Computed values

* Ag7Cu2 (P-1), (010) surface, 9.6 Å film: HSE06 (remark: doubtful: it includes the strain energy of another functional's geometry) surface energy γ 1.01 J/m²
* Mn-Fe-Ni compound MnFe₅Ni₄ (P4mm), (1 1 0)-oriented surface, film 5.2 angstroms in thickness: MEAM (force field) surface energy γ 2.09 J/m²
* hafnium zirconium niobium nitride Hf₂ZrNbN₄ (I4̄m2), (1 0 0)-oriented surface, film 4.5 angstroms in thickness: HSEsol (remark: doubtful: it includes the strain energy of another functional's geometry) surface energy γ 1.65 J/m²
* PdAsO4 (I41md), (110) surface, 9.2 Å film: r2SCAN surface energy γ 0.35 J/m²
* Ti-Mo-Au compound Ti₂MoAu (Fm3̄m), (1 1 0)-oriented surface, film 4.5 angstroms in thickness: r2SCAN+SOC (remark: doubtful: it includes the strain energy of another functional's geometry) surface energy γ 2.03 J/m²
* Hf-Ni-Cu compound Hf₂Ni₃Cu₄ (C2/m), (0 0 1)-oriented surface, film 12.0 angstroms in thickness: SevenNet-l3i5 (machine-learned potential) surface energy γ 1.53 J/m²
* CaYPt4In2 (P-6m2), (11-20) surface, 9.1 Å film: HSE06 (remark: doubtful: it includes the strain energy of another functional's geometry) surface energy γ 1.17 J/m²
* Sr-Au-Cu compound SrAu₂Cu (R3̄m), (101̄0)-oriented surface, film 10.2 angstroms in thickness: HISS (remark: doubtful: it includes the strain energy of another functional's geometry) surface energy γ 0.88 J/m²
* barium ruthenium phosphide BaRuP (P4/nmm), (1 0 1)-oriented surface, film 7.4 angstroms in thickness: HSE06 (remark: doubtful: it includes the strain energy of another functional's geometry) surface energy γ 0.95 J/m²
* Ca-Mg-Pt compound CaMg₅Pt₆ (Cmmm), (0 1 0)-oriented surface, film 12.7 angstroms in thickness: PBEsol surface energy γ 1.60 J/m²
* LaPtBN (P4/nmm), (1 0 0)-oriented surface, film 3.8 angstroms in thickness: HSE06 (remark: doubtful: it includes the strain energy of another functional's geometry) surface energy γ 1.42 J/m²
* Ga₂PBi (I4̄2d), (1 1 0)-oriented surface, film 4.2 angstroms in thickness: WC (remark: doubtful: it includes the strain energy of another functional's geometry) surface energy γ 0.46 J/m²
* LiLuSTe (P3m1), (112̄0)-oriented surface, film 12.2 angstroms in thickness: HSE06 surface energy γ 0.56 J/m²
* Zr-Cu compound ZrCu₃ (P6₃/mmc), (0001)-oriented surface, film 8.4 angstroms in thickness: r2SCAN surface energy γ 1.86 J/m²
* tantalum niobium carbide Ta₂NbC₃ (P3̄m1), (101̄0)-oriented surface, film 8.2 angstroms in thickness: optB88-vdW (remark: doubtful: it includes the strain energy of another functional's geometry) surface energy γ 3.54 J/m²
* RbAmO₂F₂ (R3̄m), (112̄0)-oriented surface, film 8.5 angstroms in thickness: HSE06 (remark: doubtful: it includes the strain energy of another functional's geometry) surface energy γ 0.30 J/m²
* zirconium rhodium copper silicide ZrRhCuSi₂ (I4̄m2), (1 0 0)-oriented surface, film 7.5 angstroms in thickness: SG4 (remark: doubtful: it includes the strain energy of another functional's geometry) surface energy γ 2.40 J/m²
* scandium arsenide Sc₂As (P4/nmm), (0 0 1)-oriented surface, film 14.8 angstroms in thickness: HSE06 (remark: doubtful: it includes the strain energy of another functional's geometry) surface energy γ 1.16 J/m²
* Mg2Ga (P63/mmc), (0001) surface, 21.6 Å film: HSE12 (remark: doubtful: it includes the strain energy of another functional's geometry) surface energy γ 0.58 J/m²
* vanadium tungsten silicide VW₄Si₃ (I4/mcm), (1 0 0)-oriented surface, film 9.6 angstroms in thickness: rev-vdW-DF2 (remark: doubtful: it includes the strain energy of another functional's geometry) surface energy γ 3.23 J/m²
* Co3PdNi2 (P-6m2), (11-20) surface, 6.3 Å film: PBEsol surface energy γ 2.47 J/m²
* CdHgTe2 (I-42d), (110) surface, 11.5 Å film: MACE-MPA-0 (machine-learned potential) surface energy γ 0.13 J/m²
* Rh6Zn5B (Immm), (010) surface, 8.9 Å film: r2SCAN surface energy γ 1.93 J/m²
* La-Ru-In compound LaRuIn (P6̄2m), (101̄0)-oriented surface, film 12.9 angstroms in thickness: r2SCAN+SOC (remark: doubtful: it includes the strain energy of another functional's geometry) surface energy γ 0.98 J/m²